With HSE06, we obtain for monoclinic Pd4Cu3Sn2 in C2/m (biaxial ε_∥ = +2%, (100) plane) (remark: doubtful) a ΔE vs. the undeformed cell of 8.430 meV per atom.
With SevenNet-l3i5 (machine-learned potential), we obtain for tetragonal Ti2Cu3 in I4/mmm (biaxial ε_∥ = -1%, (001) plane) a ΔE vs. the undeformed cell of 0.912 meV per atom and a mean in-plane normal stress in the tension-positive convention of -1.032 GPa.
With MACE-MPA-0 (machine-learned potential), we obtain for Mn2Co3Pt4Ni3 in P2/m (+3% biaxial strain in the (001) plane) a ΔE vs. the undeformed cell of 13.83 meV per atom and a mean in-plane normal stress in the tension-positive convention of 4.893 GPa.
With PET-OMat-S (machine-learned potential), we obtain for tetragonal ScVIr6 in P4/mmm ([100]–[001] shear strain: +1.5%) a ΔE vs. the undeformed cell of 2.197 meV per atom and a stress in shear of 3.175 GPa.
With SOGGA11, we obtain for tetragonal In4GaN5 in I-4 (under biaxial strain of +2.4% in the (001) plane, other dimensions fixed) a ΔE vs. the undeformed cell of 14.63 meV per atom and a mean in-plane normal stress in the tension-positive convention of 6.484 GPa.
Calculations on tetragonal PbO2 in I41/amd (under biaxial strain of +3% in the (100) plane, other dimensions fixed) with MACE-MPA-0 (machine-learned potential) yield a ΔE vs. the undeformed cell of 14.87 meV per atom and a mean in-plane normal stress in the tension-positive convention of 4.264 GPa.
With MS-PBEl, we obtain for tetragonal Ag6GeSO8 in I41/amd (biaxial ε_∥ = -0.5%, (001) plane) a ΔE vs. the undeformed cell of 0.281 meV per atom and a mean in-plane normal stress in the tension-positive convention of -0.395 GPa.
Calculations on rhombohedral Rb2CaSe2O8 in R-3m (biaxial ε_∥ = -2.25%, (0001) plane) with r2SCAN yield a ΔE vs. the undeformed cell of 5.685 meV per atom and a mean in-plane normal stress in the tension-positive convention of -2.397 GPa.
With MACE-MPA-0 (machine-learned potential), we obtain for hexagonal Ti4AlN3 in P63/mmc ([1-100]–[11-20] shear strain: +1.8%) a ΔE vs. the undeformed cell of 1.583 meV per atom and a stress in shear of 2.489 GPa.
With PBEsol, we obtain for tetragonal CaTiO3 in I4/mcm ([100]–[001] shear strain: +2.25%) a ΔE vs. the undeformed cell of 1.955 meV per atom and a stress in shear of 2.496 GPa.
With r2SCAN, we obtain for tetragonal Ca2Au4Zn3Ga in P-4m2 (-3% strain applied along the [110] axis) a ΔE vs. the undeformed cell of 3.183 meV per atom and a uniaxial stress (tension positive) of -1.705 GPa.
With PET-OMat-S (machine-learned potential), we obtain for O3-NaCoO2 in R-3m (+1% uniaxial strain along [1-100]) a ΔE vs. the undeformed cell of 0.802 meV per atom and a uniaxial stress (tension positive) of 2.667 GPa.
With PBEsol, we obtain for monoclinic La4PdO7 in C2/m (-1% strain applied along the [001] axis) a ΔE vs. the undeformed cell of 0.606 meV per atom and a uniaxial stress (tension positive) of -1.218 GPa.
With GFN1-xTB (tight binding), we obtain for SnGe in C2/m (-1.2% biaxial strain in the (010) plane) a ΔE vs. the undeformed cell of 6.040 meV per atom and a mean in-plane normal stress in the tension-positive convention of -4.295 GPa.
With r²SCAN+D3(BJ)-ATM, we obtain for ilmenite CdSnO3 (+2.4% strain applied along the [1-100] axis) a ΔE vs. the undeformed cell of 4.080 meV per atom and a uniaxial stress (tension positive) of 4.237 GPa.
With MACE-MPA-0 (machine-learned potential), we obtain for monoclinic BaSnCuSe3 in P21/m (biaxial ε_∥ = -2%, (010) plane) a ΔE vs. the undeformed cell of 4.161 meV per atom and a mean in-plane normal stress in the tension-positive convention of -1.193 GPa.
With PET-OMat-S+D3(BJ) (machine-learned potential), we obtain for kesterite Cu2ZnSnSe4 in I-4 (+0.75% biaxial strain in the (110) plane) a ΔE vs. the undeformed cell of 0.870 meV per atom and a mean in-plane normal stress in the tension-positive convention of 0.803 GPa.
With r2SCAN, we obtain for 2H-YCuO2 in P63/mmc (+1.2% biaxial strain in the (10-10) plane) a ΔE vs. the undeformed cell of 3.340 meV per atom and a mean in-plane normal stress in the tension-positive convention of 3.056 GPa.
Calculations on tetragonal ZrTaRu2 in P4/mmm (+2.4% strain applied along the [100] axis) with PBEsol (remark: doubtful) yield a ΔE vs. the undeformed cell of 5.494 meV per atom.
With r2SCAN, we obtain for tetragonal NbTe4 in P4/mcc (biaxial ε_∥ = +1.5%, (100) plane) a ΔE vs. the undeformed cell of 3.352 meV per atom and a mean in-plane normal stress in the tension-positive convention of 1.291 GPa.
With mBEEF, we obtain for InAl5P3Sb3 in P3m1 (+1.6% biaxial strain in the (0001) plane) a ΔE vs. the undeformed cell of 5.372 meV per atom and a mean in-plane normal stress in the tension-positive convention of 2.107 GPa.
Calculations on In3GaAs4 in Amm2 (+3% biaxial strain in the (001) plane) with r²SCAN50 yield a ΔE vs. the undeformed cell of 21.77 meV per atom and a mean in-plane normal stress in the tension-positive convention of 3.875 GPa.
With PET-OMat-S (machine-learned potential), we obtain for tetragonal Cd4SnSe5 in I4/mmm (-0.75% strain applied along the [110] axis) a ΔE vs. the undeformed cell of 0.356 meV per atom and a uniaxial stress (tension positive) of -0.647 GPa.
With PET-OMat-S (machine-learned potential), we obtain for rhombohedral In3AlP4 in R-3m (+1.5% strain applied along the [0001] axis) a ΔE vs. the undeformed cell of 1.265 meV per atom and a uniaxial stress (tension positive) of 1.390 GPa.
Calculations on MoNi4 in I4/m (-1.5% uniaxial strain along [110]) with PET-OMat-S (machine-learned potential) yield a ΔE vs. the undeformed cell of 1.701 meV per atom and a uniaxial stress (tension positive) of -3.070 GPa.
With PET-OMat-S (machine-learned potential), we obtain for tetragonal CeRu2As2 in I4/mmm (biaxial ε_∥ = -1%, (001) plane) a ΔE vs. the undeformed cell of 2.412 meV per atom and a mean in-plane normal stress in the tension-positive convention of -2.101 GPa.
With MACE-MPA-0 (machine-learned potential), we obtain for Ti2CrPt9 in P4/mmm (-3% biaxial strain in the (110) plane) a ΔE vs. the undeformed cell of 37.52 meV per atom and a mean in-plane normal stress in the tension-positive convention of -13.06 GPa.
Calculations on paraelectric thiourea (CH4N2S) (+2.4% strain applied along the [001] axis) with HSE06+D3 (remark: doubtful: the cell may not be fully relaxed) yield a ΔE vs. the undeformed cell of -0.028 meV per atom and a uniaxial stress (tension positive) of 0.344 GPa.
With SevenNet-0 (machine-learned potential), we obtain for monoclinic InB5P3As3 in Cm ([100]–[010] shear strain: +4.5%) a ΔE vs. the undeformed cell of 3.626 meV per atom and a stress in shear of 1.760 GPa.
With rev-vdW-DF2, we obtain for Hf3Br2Cl4 in P3m1 (-2.25% biaxial strain in the (0001) plane, other dimensions held) (remark: doubtful: two programs disagree under rev-vdW-DF2) a ΔE vs. the undeformed cell of 13.55 meV per atom.
With SevenNet-0 (machine-learned potential), we obtain for monoclinic Ca2MoO5 in C2 (biaxial ε_∥ = -0.75%, (001) plane) a ΔE vs. the undeformed cell of 0.582 meV per atom and a mean in-plane normal stress in the tension-positive convention of -0.809 GPa.
With rVV10, we obtain for InSe in C2/m (+2% uniaxial strain along [100], other dimensions held) (remark: doubtful: it relaxed to a cell whose proportions differ from the given one's by over 8%) a ΔE vs. the undeformed cell of 3.307 meV per atom and a uniaxial stress (tension positive) of 1.863 GPa.